Calculated properties

[Cu(C7H6N2)(H2O)2]+ in water, distorted T-shaped, singlet, ligand bound by 1 ring N, protonated at ring N; ligand, in any protonation state: benzimidazole
functional: B3LYP-D4/C-PCM with no outer waters
highest vibrational wavenumber in the harmonic approximation: 3838 cm⁻¹